Computed values

C26H36Br2N4O6 (space group P-1); r²SCAN+rVV10; field gradient Vzz (Br): 75.6 ×10²¹ V/m²; field gradient's asymmetry (Br): 0.05; quadrupole coupling size (Br): 564 MHz; highest NQR line (Br): 282 MHz
SrYMg4 (space group F-43m); DFT-r2SCAN; field gradient Vzz (Sr): 0.00 ×10²¹ V/m²; field gradient Vzz (Y): 0.00 ×10²¹ V/m²; field gradient Vzz (Mg): 0.38 ×10²¹ V/m²; field gradient's asymmetry (Mg): 0.00; quadrupole coupling size (Mg): 1.82 MHz; highest NQR line (Mg): 0.546 MHz
C12H14CuN4O5 (space group C2); r²SCAN+rVV10; field gradient Vzz (Cu): -11.7 ×10²¹ V/m²; field gradient's asymmetry (Cu): 0.32; quadrupole coupling size (Cu): 62.2 MHz; highest NQR line (Cu): 31.6 MHz
EuB12H12 (space group P31c); DFT-r2SCAN; field gradient Vzz (Eu): -4.84 ×10²¹ V/m²; field gradient's asymmetry (Eu): 0.00; quadrupole coupling size (Eu): 106 MHz; highest NQR line (Eu): 31.7 MHz